DFT results

Crystal; Symmetry; Functional; Result
LaCoGe2; Cmcm; r²SCAN; "RMS atomic displacement (La, a axis, 298 K) 0.078 Å; rms vibrational amplitude of La in the b direction at 298 K 0.077 Å; rms displacement of La along c at 298 K 0.076 Å; RMS atomic displacement (Co, a axis, 298 K) 0.091 Å; rms vibrational amplitude of Co in the b direction at 298 K 0.077 Å; rms displacement of Co along c at 298 K 0.085 Å"
rutile-type FeF2; -; r²SCAN+U; "rms displacement of Fe along c at 298 K 0.079 Å; rms displacement of Fe perpendicular to c at 298 K 0.087 Å; rms displacement of F along c at 298 K 0.095 Å; rms displacement of F perpendicular to c at 298 K 0.119 Å"
In3GeO6; Cmc2_1, No. 36; r²SCAN; "RMS atomic displacement (In, a axis, 298 K) 0.079 Å; rms vibrational amplitude of In in the b direction at 298 K 0.077 Å; rms displacement of In along c at 298 K 0.076 Å; RMS atomic displacement (Ge, a axis, 298 K) 0.075 Å; rms vibrational amplitude of Ge in the b direction at 298 K 0.072 Å; rms displacement of Ge along c at 298 K 0.071 Å"
CuNb2O6; P-1, No. 2; r²SCAN; "RMS atomic displacement (O, a axis, 298 K) 0.097 Å; rms vibrational amplitude of O in the b direction at 298 K 0.081 Å; rms displacement of O along c at 298 K 0.086 Å"